DFT results

Calculations on a Ga atom (bonded to 4 O; 2.51 Å from the defect) at interstitial H (charge +1; as a hydroxyl; nearest metals Zn at 2.4 Å, Ga at 2.5 Å, In at 2.8 Å, In at 2.9 Å and Zn at 2.9 Å) in amorphous InGaZnO4 (a-InGaZnO4) with LAK on r2SCAN geometries (remark: such values missed their lab check; a learned potential made the glass; includes a lasting rearrangement of the glass; the sign means little, as η is near 1) yield a ⁷¹Ga C_Q of -5.8 MHz.